Computed values

Formula; Case; Method; Al–F separation for the bond that undergoes scission in the reaction [Å]; Mayer bond order (MBO) of the Al–F bond cleaved during the reaction; H–N separation for the bond that undergoes scission in the reaction [Å]; Mayer bond order (MBO) of the H–N bond cleaved during the reaction; Distance between the Al and N atoms that become bonded in the reaction [Å]; Mayer bond order (MBO) of the Al–N bond created during the reaction
the reactant complex of the gas-phase protolysis AlF3 + (CH3)3CNH2 → Al((CH3)3CNH)F2 + HF; singlet; ωB97X-D3(BJ); 1.67; 1.05; 1.02; 0.94; 1.99; 0.62